formula	space group	system	functional	remark	result
Si	Fd-3m	C on Si's site at the Frank partial of vacancy type, Burgers vector 1/3⟨111⟩, line along ⟨110⟩, fault plane (111), core structure: 5/7 ring, with every atom fourfold, one defect per 15.4 Å of line	r²SCAN	-	distance from C to its nearest atom (in the bulk, charge 0) 2.01 Å; Löwdin charge of C (in the bulk, charge 0) -0.77 e; relaxation volume (in the bulk, charge 0) -25.1 Å³
unmodified ZrN (100) surface	-	ordered monolayer of the carboxylic acid C11H5F17O2 (R-COOH → RCOO* + ½ H2, R = 1H,1H,2H,2H-perfluorodecyl), areal density 2.73 nm⁻², 2-molecule supercell	r²SCAN+rVV10 on rev-vdW-DF2 geometries	not checked against measurements	reaction energy per molecule (from the uncoated surface and the gas, negative if favourable) -3.98 eV; work function of the uncoated surface 2.29 eV